[MACE-MPA-0 (machine-learned potential)] gadolinium dodecaboride in #225, +2% uniaxial deformation along [110], cell otherwise fixed: total energy per atom referenced to zero strain = 4.457 meV/atom, uniaxial stress (tension positive) = 8.655 GPa
[SevenNet-0 (machine-learned potential)] Cs2Cd2Br3F3 in #166: C44 = 13.05 GPa, Poisson's ratio (Voigt–Reuss–Hill average) = 0.316, polycrystalline P-wave velocity = 3.338 km/s, shear sound speed (polycrystalline) = 1.733 km/s, Debye characteristic temperature from elastic data = 192.6 K
[PBE+rVV10L] Li2NbOsO6 in #146, biaxially strained by +2.4% in the (0001) plane: mean density of states in a window of roughly ±0.2 eV centred on EF = 0.562 states/eV per atom
[DFT (LDA)] SrZn2Sb2 in P-3m1 (remark: doubtful): mean density of states in a window of roughly ±0.2 eV centred on EF = 0.046 states/eV per atom
[rev-vdW-DF2] HfPtSe4 in #164, biaxially strained by -0.75% in the (0001) plane: mean density of states in a window of roughly ±0.2 eV centred on EF = 0.105 states/eV per atom, total energy per atom referenced to zero strain = 1.310 meV/atom, average in-plane stress (σxx + σyy)/2 (tensile > 0) = -1.181 GPa
[SevenNet-0 (machine-learned potential)] lead zirconium oxide in #38: energy relative to the Pbam phase = 6.19 meV/atom
[SCAN] molybdenum(IV) selenide, isolated sheet: calculated minimum direct band gap = 1.576 eV
[WC] Ti3Al in P63/mmc: E_form = -0.3 eV atom⁻¹; vs lab value: formation enthalpy -100.4 kJ/mol (300 K)
[DFT-PBEsol] Co3CdN in Pm-3m: E_form = 0.0 eV atom⁻¹
[DFT-PBE] Sc8InGaAl2N12 in #2, biaxially strained by -1.5% in the (001) plane: longest Ga bond length in the first coordination shell = 2.186 angstrom, perpendicular strain ε⊥ along the (001) normal = 0.638 %
[DFT-PBEsol] AuCr2GaO4 in #12, biaxially strained by -1% in the (001) plane (remark: not the ground state): unit cell dimension a = 12.50 angstrom, lattice parameter b = 2.898 angstrom, cell parameter along the c axis = 5.061 angstrom, ρ_calc = 7.936 g/cm³, mean nearest-neighbour distance = 1.988 angstrom, smallest first-neighbour distance of oxygen = 1.945 angstrom
[DFT-PBEsol] InScO3 in #146: volume = 13 Å3/atom
[DFT-r2SCAN] Ru2CoNiSi8 in Cm, -3% uniaxial strain along [001], other dimensions held: mean density of states in a window of roughly ±0.4 eV centred on EF = 0.255 states/eV per atom, total energy per atom referenced to zero strain = 12.36 meV/atom, uniaxial stress (tension positive) = -9.903 GPa
[PET-OMat-S (machine-learned potential)] HfZr2CN2 in C2, +2.4% uniaxial strain along [010]: volume = 12 Å3/atom
[DFT-r2SCAN] vanadium(IV) sulfide, isolated sheet, uniaxial strain εyy = +0.75%, y in-plane and ⊥ shortest lattice vector: work function Φ = 5.6 eV
[DFT-r2SCAN] half-Heusler ScNiBi in F-43m: Poisson's ratio (Voigt–Reuss–Hill average) = 0.246, polycrystalline P-wave velocity = 4.550 km/s, shear sound speed (polycrystalline) = 2.640 km/s, Debye characteristic temperature from elastic data = 321.0 K
[PBE+U] CoHf2O5 in #63: unit cell dimension a = 3.974 angstrom, lattice parameter b = 10.35 angstrom, cell parameter along the c axis = 10.52 angstrom
[PET-MAD-S 1.6 (machine-learned potential)] ordered AlP0.2As0.8 in #160: volume = 22 Å3/atom
[DFT-PBEsol] CsSbP2O8 in #147, +1.6% uniaxial deformation along [0001], cell otherwise fixed: mean nearest-neighbour distance = 1.709 angstrom, smallest first-neighbour distance of cesium = 3.147 angstrom, longest Cs bond length in the first coordination shell = 3.147 angstrom
[AM05] Hf2TiSiO8 in #119, +2.4% [110] uniaxial strain: volume = 11 Å3/atom
[DFT-PBE] BaCa2PbSe in #123 (remark: without LO-TO splitting): top zone-centre optical mode = 271 cm-1
[DFT-PBEsol] TiCoNi2Al2 in #38 (remark: doubtful: it includes the strain energy of another functional's geometry): E_form = -0.5 eV atom⁻¹
[MACE-MPA-0 (machine-learned potential)] Mn2FeZnC in #123: shear modulus (VRH average) = 88.43 GPa, polycrystalline Young's modulus (Hill) = 223.7 GPa, C11 = 277.7 GPa, C12 = 67.48 GPa, C13 = 98.73 GPa, C33 = 360.9 GPa
[DFT-PBEsol] In2S3 in R-3: calculated minimum direct band gap = 0.377 eV; vs lab value: In2S3 (β, I41/amd): smallest direct gap 2.03 eV (300 K, optical)